tungsten diselenide, neutral selenium vacancy in a sheet, 36-atom simulation cell by PBEsol => electron affinity 4.0 eV
ReVB4 (P-6m2) by PBEsol => electronic DOS in a window of about ±0.4 eV centered on the Fermi energy 0.296 states/eV per atom
Ga2TeSe (P3m1) by PET-OMat-S+D3(BJ) (machine-learned potential) (remark: without LO-TO splitting) => ω_max(Γ) 285 cm-1
NbSiC2 (P63mc), N substituting for C (next to 3 Nb and 1 Si), 1 in 16 by LDA => substitution energy E_sub -2.5 eV
MgCd2ZnTe3S (P1) by HSE06@PBE => calculated energy band gap 1.9 eV
Ge3Si (Cm) by r2SCAN => a-axis length 14.73 Å, cell length b 3.952 Å, cell length c 9.447 Å, ρ_calc 4.638 g/cm3, avg. NN distance rNN 2.411 Å, cell angle beta (conventional cell) 106.0 degrees
CdLi4P2(11-20) slab (R-3m), 4.4 Å thick by PBE+D3(BJ) => valence band maximum below the vacuum level 3.8 eV
aluminum tantalate (C2/m) by LDA => calculated energy band gap 4.0 eV